Simulation summary

compound  space group  theory  result
cubic Laves phase NbCo2  -  DFT (LDA)  spin moment per Nb atom 0.00 μB; spin moment per Co atom 0.00 μB
C14 Laves phase NbFe2  P63/mmc, No. 194  r2SCAN+D4  spin moment per Nb atom 0.28 μB; spin moment per Fe atom 2.59 μB